| crystal | symmetry | case | functional | transport effective mass of electrons for n = 10²⁰ cm⁻³ at 300 K [m_0] | peak thermoelectric power factor (PF) for electrons at 300 K with a constant relaxation time of 10 fs [μW/(cm K²)] | peak thermoelectric power factor (PF) for electrons along the most favorable axis at 300 K with a constant relaxation time of 10 fs [μW/(cm K²)] | hole conductivity effective mass m*_c (p = 10²⁰ cm⁻³, T = 300 K) [m_0] | power factor S²σ at optimal hole doping at 300 K for a relaxation time of 10 fs [μW/(cm K²)] | p-type PF_max (best axis, 300 K, τ = 10 fs) [μW/(cm K²)] |
|---|---|---|---|---|---|---|---|---|---|
| CaPb3Te4 | Pm-3m | temperature: 300, doping: 20 | r²SCAN with spin-orbit coupling | 0.17 | 2.8 | 2.8 | 0.30 | 36.5 | 36.5 |